Simulation summary

1. BeZn₃S₃Se (Cm): PBEsol density 4.230 g/cm³, mean distance to the nearest neighbour 2.233 Å, lattice constant a 13.92 Å, lattice constant b 3.733 Å, lattice constant c 6.495 Å, β of the conventional cell 117.8 °
2. Ba₃Co₂O₆ (I4/mmm): r2SCAN density 6.294 g/cm³, mean distance to the nearest neighbour 2.180 Å, lattice constant a 3.902 Å, lattice constant c 21.69 Å, mean distance from the Co site to its 5 nearest neighbours 1.972 Å
3. rock-salt LuBi: PBEsol density 11.06 g/cm³, mean distance to the nearest neighbour 3.066 Å, lattice constant a 6.132 Å, mean distance from the Lu site to its 6 nearest neighbours 3.066 Å; vs measured: a = 6.156 Å (NaCl type)
4. NaSr4Ta3O12 (Im-3m): HSE06 density 6.864 g/cm³, mean distance to the nearest neighbour 2.141 Å, lattice constant a 8.124 Å, mean distance from the Sr site to its 12 nearest neighbours 2.874 Å
5. Tl₂InBr₄Cl (I4mm): r2SCAN density 5.020 g/cm³, mean distance to the nearest neighbour 2.756 Å, lattice constant a 7.782 Å, lattice constant c 9.598 Å, mean distance from the Tl site to its 10 nearest neighbours 3.715 Å
6. Nb₆FeSb₂ (P6̄2m): r2SCAN density 8.710 g/cm³, mean distance to the nearest neighbour 2.689 Å, lattice constant a 7.375 Å, lattice constant c 3.468 Å, mean distance from the Sb site to its 9 nearest neighbours 2.861 Å
7. Ta₄WC₄ (I4/m): r2SCAN density 14.83 g/cm³, mean distance to the nearest neighbour 2.147 Å, lattice constant a 6.928 Å, lattice constant c 4.459 Å, mean distance from the W site to its 4 nearest neighbours 2.180 Å
8. BTe (Fmm2): HSE06+D3 density 5.520 g/cm³, mean distance to the nearest neighbour 1.998 Å, lattice constant a 3.528 Å, lattice constant b 15.47 Å, lattice constant c 6.104 Å, mean distance from the Te site to its 3 nearest neighbours 2.285 Å
9. WRu5Si4 (P4/mmm): r2SCAN density 10.40 g/cm³, mean distance to the nearest neighbour 2.503 Å, lattice constant a 2.882 Å, lattice constant c 15.40 Å, mean distance from the W site to its 14 nearest neighbours 2.874 Å
10. Na2HfTaO6 (P4/mmm): PBEsol density 6.411 g/cm³, mean distance to the nearest neighbour 2.152 Å, lattice constant a 5.684 Å, lattice constant c 4.019 Å, mean distance from the Na site to its 12 nearest neighbours 2.842 Å
11. MnPd8 (I4/mmm): r2SCAN density 11.22 g/cm³, mean distance to the nearest neighbour 2.741 Å, lattice constant a 8.298 Å, lattice constant c 3.897 Å, mean distance from the Mn site to its 12 nearest neighbours 2.745 Å
12. V5Zn2Al (I4/mmm): r2SCAN density 6.341 g/cm³, mean distance to the nearest neighbour 2.544 Å, lattice constant a 3.598 Å, lattice constant c 16.69 Å, mean distance from the V site to its 12 nearest neighbours 2.684 Å
13. Li₃Ba₂SrAsSb₂ (Amm2): r2SCAN density 4.320 g/cm³, mean distance to the nearest neighbour 3.094 Å, lattice constant a 4.834 Å, lattice constant b 13.84 Å, lattice constant c 8.060 Å, mean distance from the Li site to its 12 nearest neighbours 3.445 Å
14. GaCuS₂ (R3̄m): HSE06 density 4.234 g/cm³, mean distance to the nearest neighbour 2.222 Å, lattice constant a 3.604 Å, lattice constant c 20.65 Å, mean distance from the Ga site to its 6 nearest neighbours 2.451 Å; vs measured: GaCuS2 (I-42d): density = 4.45 g/cm³ (single crystal)
15. SnSe₂ (R3̄m): r2SCAN+D3(BJ) density 5.731 g/cm³, mean distance to the nearest neighbour 2.711 Å, lattice constant a 3.824 Å, lattice constant c 18.99 Å, mean distance from the Sn site to its 6 nearest neighbours 2.711 Å; vs measured: SnSe2 (trigonal, P-3m1): density = 6.01 g/cm³
16. Y₂ScMo₉ (R3̄m): r2SCAN density 7.901 g/cm³, mean distance to the nearest neighbour 2.780 Å, lattice constant a 5.535 Å, lattice constant c 25.82 Å, mean distance from the Mo site to its first shell of neighbours 2.708 Å
17. HfSnS4 (P2/m): r2SCAN+rVV10 density 5.137 g/cm³, mean distance to the nearest neighbour 2.546 Å, lattice constant a 5.933 Å, lattice constant b 3.636 Å, lattice constant c 6.377 Å, β of the conventional cell 91.25 °
18. α-PbO (P4/nmm): rVV10 density 9.626 g/cm³, mean distance to the nearest neighbour 2.273 Å, lattice constant a 3.564 Å, lattice constant c 6.064 Å, mean distance from the Pb site to its 4 nearest neighbours 2.499 Å; vs measured: density = 9.35 g/cm³ (red, tetragonal (litharge), 303 K, X-ray), a = 3.98, c = 5.023 Å (α-PbO litharge, tetragonal)
19. Al (P6/mmm): r2SCAN density 2.453 g/cm³, mean distance to the nearest neighbour 2.759 Å, lattice constant a 2.759 Å, lattice constant c 2.770 Å, mean distance from the Al site to its 8 nearest neighbours 2.762 Å; vs measured: Al (fcc, Fm-3m): density = 2.7 g/cm³
20. InGa₂BP₄ (R3m): r2SCAN density 4.163 g/cm³, mean distance to the nearest neighbour 2.243 Å, lattice constant a 3.782 Å, lattice constant c 37.58 Å, mean distance from the P site to its first shell of neighbours 2.305 Å
21. Fe₂NiPd (P4/mmm): PBEsol density 9.566 g/cm³, mean distance to the nearest neighbour 2.556 Å, lattice constant a 3.615 Å, lattice constant c 3.677 Å, mean distance from the Pd site to its 12 nearest neighbours 2.571 Å
22. FePd6Cu (P4/mmm): PBEsol density 11.33 g/cm³, mean distance to the nearest neighbour 2.689 Å, lattice constant a 3.823 Å, lattice constant c 7.598 Å, mean distance from the Pd site to its 12 nearest neighbours 2.698 Å
23. AlInTa₂O₈ (Cm): HSE06 density 6.716 g/cm³, mean distance to the nearest neighbour 1.906 Å, lattice constant a 12.71 Å, lattice constant b 3.843 Å, lattice constant c 6.693 Å, β of the conventional cell 107.2 °
24. UCd₂P₂O₁₀ (C2/m): PBEsol density 5.305 g/cm³, mean distance to the nearest neighbour 1.702 Å, lattice constant a 14.34 Å, lattice constant b 5.964 Å, lattice constant c 5.374 Å, mean distance from the Cd site to its 4 nearest neighbours 2.229 Å